Simulation summary

With DFT-r2SCAN, we obtain for interstitial Pt in rhombohedral BaTiO3 (R3m) (remark: the spin is unsure; a lower state may be missing) a Pt site-projected magnetic moment inside the PAW augmentation sphere, defect charge +4 of 0.56 μB and a Pt site-projected magnetic moment inside the PAW augmentation sphere, defect charge +3 of 0.36 μB.